Within r2SCAN on r2SCAN+rVV10 geometries, a polar o-phase (Pca21) HfO2 (001) film with 6 layers of metal ions and vacuum on both sides (c as the polar axis, 1×2 supercell of area 52 Å², positive and negative faces capped with 2 OH⁻ and 2 H⁺ respectively, 1 Hf replaced by Zr in the cation layer nearest the negative face) (remark: not checked against measurements; sensitive to the arrangement of H) is found to have a change in E_vac(positive polar face) − E_vac(negative polar face) due to doping of 0.02 eV.
A surface Ru atom (bonded to 6 Al and 4 Ru, and to C of the adsorbate; level with the adsorbate-free surface's top heavy atom) beside intact adsorbed COS on clean RuAl(110) (at a coverage of 1.00/nm²) was studied in r2SCAN ΔSCF on r2SCAN+rVV10 geometries (remark: its lab check passed, but had no case like this; at best metastable, as a reacted form is lower), where its ΔBE(Ru 3d5/2) vs. the substrate peak equals 0.24 eV, its initial-state Ru 3d5/2 chemical shift referenced to the substrate signal equals 0.21 eV and its final-state (screening) contribution to the Ru 3d5/2 binding energy shift from the substrate line equals 0.03 eV.
Within rev-vdW-DF2, the reaction AlH(acac)* → Al(acac)* + H* on Al/Ir-terminated IrAl(110) (acac: acetylacetonate) (remark: this method puts whole depositions too far uphill; a bond is so stretched that an adsorbate may be little more than its pieces) is found to have an energy of reaction with all species adsorbed separately of -0.04 eV.
An In atom (bonded to 6 O; 2.83 Å from the defect) at interstitial H (charge -1; as a hydroxyl; nearest metals Ga at 2.4 Å, Zn at 2.6 Å, In at 2.8 Å, Ga at 3.1 Å and Zn at 3.3 Å) in am-InGaZnO4 was studied in r²SCAN (remark: not checked against measurements; a learned potential made the glass; metals trap two of the electrons, and in HSE06 such forms are almost never as stable as charge +1; includes a lasting rearrangement of the glass; without the cell's charged background, about 0.2 eV higher per unit of positive charge; with the core hole its sign may differ), where its initial-state In 1s core-level shift (CLS) from the mean In binding energy in the defect-free film equals 0.10 eV and its initial-state In 1s core-level shift (CLS) from the same atom's binding energy in the pristine structure equals -0.06 eV.
Within HSE06-D3(BJ)//r2SCAN+rVV10, the etch step (*N)3Si(NH2) + HF(g) + NH3(g) → (*N)2SiF(NH2) + *NH + NH3(g) (HF breaking the Si-N back bond, with NH3 as the proton's relay) on amorphous Si3N4 substrate covered with NH2 at 4.3 per nm² and NH at 4.3 per nm² (initial d(Si-N) = 1.72, 1.75, 1.77, 1.77 Å at the reacting Si, 1.77 Å bond broken, cell area 1.16 nm²) (remark: its edge-sharing tetrahedra may be unusually reactive; one patch of a glass that a learned potential made; one site of one small amorphous model; the surface is metastable, as it has a lower form) is found to have a calculated thin-slab band gap including surface states after the reaction step and removal of any gaseous product of 4.52 eV, a slab HOMO energy vs. vacuum after reaction, with any gas-phase product removed of -5.33 eV and a bottom of the slab's unoccupied states relative to vacuum at the end of the step, with any evolved gas removed of -0.81 eV.
molybdenum at the coincidence-lattice interface of rhodium (111) with the (0001) face of β-phase Si3N4 (1 solute per 1.56 nm², 25:3 surface unit cell match, twist angle 30°, Si3N4 strain 2% and 2%) was studied in RPBE (remark: not checked against measurements; an idealized interface, with no sites tried inside the Si3N4), where its solute binding energy at the most stable site relative to a substitutional site in bulk Rh, negative if bound equals -0.23 eV.
Within CCSD(T)//PBE0-D3(BJ), the gas-phase reaction SnMe3(OEt) → SnHMe3 + MeCHO (remark: not checked against measurements) is found to have an enthalpy of activation, ΔH‡, at T = 298 K for one step of 207.4 kJ/mol.
Within PBEsol + Landauer transport, the Σ33 (225)[1-10] symmetric tilt grain boundary in fcc Au (remark: the same calculation in r2SCAN missed its lab check; may include another fault beside the boundary; a lower structure may exist; may depend on the cell's size; the boundary changed form in its last relaxation) is found to have an ASR (area-specific resistance) of 0.150 fΩ m², an average electron reflection coefficient of 11.6 % and a Landauer conductance per unit cross-sectional area of 0.7715 ×10¹⁵ S/m².
An O atom (neighbours Zn at 1.87 Å (which has 4 O), In at 2.03 Å (5 O), In at 2.14 Å (6 O); 2.9 Å from the defect) at an O vacancy (charge +2; the missing O was bonded to 2 In and 1 Ga; nearest metals In at 2.2 Å, Ga at 2.5 Å, Zn at 3.2 Å, Zn at 3.3 Å and In at 3.3 Å) in amorphous multicomponent oxide with In, Ga and Zn cations in a mole ratio of 5:1:6 was studied in HSE06 on r2SCAN geometries (remark: such values missed their lab check; a learned potential made the glass; includes a lasting rearrangement of the glass), where its ¹⁷O quadrupole coupling constant (C_Q) equals 3.74 MHz and its electric-field-gradient (EFG) asymmetry η equals 0.89.
Within HISS, Se on O's site in α-Al2O3 (R-3c) (net spin 1 μB at charge +1 and 0 μB at charge 0) (remark: one charge is never the lowest (negative U); such barriers missed their lab check, and real ones can be far lower) is found to have a classical h⁺ capture barrier (CCD curve crossing, q_initial = 0) of 0.64 eV and a Marcus activation energy for hole capture by the defect in charge state 0 of 0.52 eV.
Within r2SCAN+rVV10, the reaction MoO2Cl2 → MoO2Cl* + Cl* (dissociative adsorption) on bare Ru(0001) (1.01 nm² cell) is found to have a ΔZPE_ads before reaction of 0.01 eV and a zero-point correction to ΔE_rxn, from the separated reactants to the product of 0.01 eV.
The zirconium vacancy in m-ZrO2 (spin magnetic moments of 1 and 0 μB in charge states -1 and -2, respectively, metastable in charge state -1) was studied in HSE06 (remark: one charge is never the lowest (negative U)), where its ΔQ in the one-dimensional configuration coordinate diagram (-1/-2) equals 3.74 amu^½ Å and its maximum atomic displacement between charge states -1 and -2 equals 0.43 angstrom.
IrF(ads) on Si-precovered Ir(111) with an Si areal density of 16.5 × 10^14 cm⁻² (slab cell with a surface area of 1.03 nm²) was studied in rev-vdW-DF2 (remark: the surface itself rearranges; the layer rearranges into a lower form than its reference; the layer is metastable), where its net atoms-in-molecules (AIM) charge of the adsorbate equals -1.72 e, its change in work function due to adsorption equals 0.57 eV and its highest adsorbate normal-mode frequency (harmonic approximation) equals 568 cm-1.
a two-atom system of uncharged N and Sr in free space (lowest of the calculated electronic states) was studied in scalar-relativistic r2SCAN, where its energy separation of the two lowest-lying electronic configurations found at an internuclear distance of 0.25 Å equals 0.10 eV, its energy separation of the two lowest-lying electronic configurations found at an internuclear distance of 0.3 Å equals 0.59 eV, its energy separation of the two lowest-lying electronic configurations found at an internuclear distance of 0.35 Å equals 0.42 eV, its energy separation of the two lowest-lying electronic configurations found at an internuclear distance of 0.4 Å equals 0.64 eV, its energy separation of the two lowest-lying electronic configurations found at an internuclear distance of 1.8 Å equals 0.82 eV and its energy separation of the two lowest-lying electronic configurations found at an internuclear distance of 2 Å equals 0.12 eV.
Within r2SCAN with HSE06 band edges, sulfur incorporated on the oxygen sublattice in A-type La2O3 (lattice site of multiplicity 1 and Wyckoff letter a, bonded to 6 La and 6 O, bond lengths averaging 2.94 Å) (remark: a further charge may be stable) is found to have a stable dopant charge state q (the only one) of 0.00 e.
Within harmonic transition-state theory on RPBE//rev-vdW-DF2, the elementary step CH2CHCH(CH2)O* + * → CH2CH(O)CHCH* + H* on Mo(110) is found to have a log10(k_1/s⁻¹), forward step, T = 200 °C of 9.7, a log10(k_1/s⁻¹), forward step, T = 300 °C of 10.3, a log10(k_1/s⁻¹), forward step, T = 400 °C of 10.8 and a base-10 logarithm of the per-site reverse rate constant in s⁻¹ at 300 °C and unit coverages of 4.0.
gaseous SnMeBr2 (name: dibromo(methyl)tin) was studied in r2SCAN-D4//ωB97X-D3(BJ) (remark: not checked against measurements), where its VIE equals 8.40 eV, its IE_ad equals 7.65 eV, its electron affinity (vertical) equals 2.32 eV, its adiabatic electron affinity E_ea equals 3.05 eV and its anion VDE equals 3.37 eV.
Within ωB97M-V//ωB97X-D3(BJ), the gas-phase ion-pair formation e⁻ + TaCl2(NH2) → TaCl2⁺ + NH2⁻ + e⁻ (remark: not checked against measurements; a ground state's spin is unsure; spin-contaminated) is found to have a 0 K thermochemical threshold energy of 11.61 eV.
the Σ5 (001) twist grain boundary in diamond-cubic C was studied in PBEsol (remark: not checked against measurements), where its grain-boundary energy, γ_GB equals 4.667 J/m^2.
Within r²SCAN, an O atom (bonded to 4 In; 3.36 Å from the defect) at an O vacancy (charge +2; the missing O was bonded to 3 In; nearest metals In at 2.2 Å, In at 2.4 Å, In at 2.6 Å, In at 3.2 Å and Zn at 3.3 Å) in amorphous In-Zn oxide (In:Zn = 2:1) (remark: not checked against measurements; a learned potential made the glass; without the cell's charged background, about 0.2 eV higher per unit of positive charge; with the core hole its sign may differ) is found to have an initial-state O 1s core-level shift (CLS) from the mean O binding energy in the defect-free film of 0.33 eV and an initial-state O 1s core-level shift (CLS) from the same atom's binding energy in the pristine structure of 0.06 eV.
the gas-phase dissociative ionization e⁻ + MoCl4(OiPr) → MoCl4⁺ + OiPr + 2 e⁻ was studied in PBE0-D3(BJ)//ωB97X-D3(BJ) (remark: not checked against measurements), where its 0 K thermochemical threshold energy equals 11.13 eV.
The band of the symmetric Si-Cl stretch of Cl bonded to Si (mixed with the skeletal bend at SiH bonded to two Cl and O; one mode per cell) at the reacting site before the step O-SiHCl2* + H2O → O-SiHCl(OH)* + HCl (earlier: SiHCl3 binds at O-H and loses Cl as HCl) on amorphous SiO2 with 4.1 OH per nm² (1.5 nm² cell) was studied in PBEsol (remark: one small patch, and a learned potential made the glass), where its average interatomic distance in the bonds that stretch equals 2.059 angstrom.
Cl on Cu's site in Cu3Al (Pmmn) (the 4e Cu site, with the a axis shorter than b) was studied in r²SCAN (remark: not checked against measurements), where its defect formation energy relative to the lowest-energy Cl site at the Cu-rich limit where a native defect becomes spontaneous equals 0.57 eV, its defect formation energy relative to the lowest-energy Cl site at the Al-rich limit where a native defect becomes spontaneous equals 0.00 eV and its relative formation energy of Cl (most stable site = 0) at chemical potentials midway between the two limits equals 0.20 eV.
Within ωB97M-V//PBE0-D3(BJ), the gas-phase reaction Al(acac)I2 → Al(CH3)I2 + CH3C(O)CHCO (acac: acetylacetonate) (remark: not checked against measurements) is found to have an enthalpy change for the reaction at 298 K of 353.4 kJ/mol.